At the r2SCAN+rVV10 level, the (001) surface of HgZnGeS4 (space group I-4) (another cut) shows a surface energy γ of 0.62 J m-2.
According to r2SCAN, FeCoB2 (iron cobalt boride) (space group Pmn2_1) has a cell volume per atom of 7.8 Å³/atom.
According to r2SCAN+rVV10, Na4CdP2 (sodium cadmium phosphide) (space group R-3m) has a bulk modulus B0 of 27 GPa.
At the r2SCAN level, a (100) slab of sodalite-type Mg4P6N12S (remark: may be polar) shows a surface energy γ of 2.30 J m-2.
According to r2SCAN, K2NiP2 (potassium nickel phosphide) (space group Cmcm) has a formation energy from the elements of -0.58 eV per atom.
According to r2SCAN+U, Mg3VO4 (space group P2/c) (remark: without scattering by spins) has a κph,a (300 K, r2SCAN+U BTE) of 25.89 W/mK, a lattice thermal conductivity along the b axis at 300 K (BTE, r2SCAN+U) of 20.84 W/mK, a r²SCAN+U Boltzmann transport lattice thermal conductivity κ_lat along [001] at 300 K of 26.93 W/mK, a largest eigenvalue of κ_lat (r2SCAN+U, phonon BTE, T = 300 K) of 27.47 W/mK and an average lattice thermal conductivity of the isotopically pure crystal at 300 K (BTE, r2SCAN+U) of 25.26 W/mK.
At the phonons alone in r2SCAN, at 300 K level, Hf2GeSiTe2 (space group P-4m2) shows an electronic mean free path ℓ at T = 300 K calculated with r²SCAN of 17.2 nm.
At the r2SCAN+U level, SrCrF5 (space group C2/c) shows a volumetric mass density of 3.55 g/cm³ and an energy above the convex hull of competing phases of 25 meV per atom.